Calculated properties

MgTiN2 (R-3m) by PBE => compression modulus 201 GPa